Task: estimate the HSE06 result for In4Ge3O12 (space group P-1).
Answer: calculated band gap E$_{g}$ 2.7 eV

Task: estimate the diffusion Monte Carlo on cohesion (with LDA's fixed nodes, against r2SCAN) result for Na$_{2}$BeF$_{4}$ (space group No. 14).
Answer: change in cohesive energy on going from DFT to diffusion QMC -0.02 eV atom⁻¹

Task: estimate the PBEsol+DMFT at 600 K result for SmMn$_{7}$O$_{12}$ (space group No. 204) (remark: 4f levels left out; 4f moments left out).
Answer: relative DMFT spectral weight of the magnetic ions at the poorer gap edge (taken as 0 for no gap or a gap set by a wide band) 0.00 % and DMFT lasting moment m averaged over the Mn sites 3.89 μB

Task: estimate the HSE06 result for Sr$_{3}$(BO$_{3}$)$_{2}$ (space group No. 167).
Answer: calculated minimum direct energy gap 6.32 eV

Task: estimate the derived from diffusion Monte Carlo on cohesion (with LDA's fixed nodes) and from the RPA on formation and cohesion (on r2SCAN's orbitals) result for SrMg$_{2}$P$_{2}$ (space group No. 164).
Answer: RPA underestimation of the cohesive energy 0.02 eV atom⁻¹

Q: What does r²SCAN give for the Ga$_{3}$AlO$_{6}$(010) surface (space group No. 2)?
A: The IP is 7.2 eV.

Q: What does the RPA on the spins' coupling (on r2SCAN+U's orbitals) give for Li$_{4}$Fe$_{3}$GaO$_{8}$ (space group No. 166) (remark: too small to rank the orders)?
A: The energy of antiparallel relative to parallel spins in the random phase approximation is -2 meV per magnetic atom.

Q: What does r2SCAN+U give for NiGeTeO$_{6}$ (space group No. 163)?
A: The maximum local magnetic moment is 1.76 μB, the spontaneous magnetization is 0.00 T and the ferromagnetic stabilization energy relative to the lowest competing magnetic order is -6 meV per magnetic atom.

Task: estimate the HSE06 result for K$_{4}$CdP$_{2}$ (space group No. 166).
Answer: calculated minimum direct energy gap 1.56 eV and calculated band gap in the presence of spin-orbit coupling 1.47 eV

Q: What does r2SCAN+U give for Sc2V2O7 (space group Fd-3m)?
A: The density ρ is 4.43 g/cm3 and the energy above the convex hull of competing phases is 56 meV/atom.

Q: What does r²SCAN give for filled skutterudite Co$_{4}$SnSb$_{12}$?
A: The magnetic moment is 0.0 Bohr magnetons per atom.

Task: estimate the r²SCAN result for CuFeO(PO$_{4}$) (space group No. 62).
Answer: shear modulus 56 GPa and Young's modulus of elasticity 149 GPa

Q: What does r²SCAN give for the W$_{2}$B$_{3}$(112) surface (space group No. 44)?
A: The surface energy per unit area is 2.4 J/m^2.

Q: What does the relaxation of a second structure type (r2SCAN+rVV10) give for chalcopyrite CuAlTe$_{2}$?
A: The ΔE$_{g}$ (DFT) for the transition to the α-NaFeO$_{2}$-type phase is -1.70 eV and the V(α-NaFeO$_{2}$ type)/V(original phase) − 1 is -18.1 %.

Q: What does r2SCAN+rVV10 give for the (011) surface of P2Cl4 (space group P-1)?
A: The surface energy per unit area is 0.1 J/m^2.

Q: What does diffusion Monte Carlo on cohesion (with LDA's fixed nodes) give for SiTeS (space group C2/m)?
A: The atomisation energy per atom calculated with diffusion QMC is 3.75 eV atom⁻¹.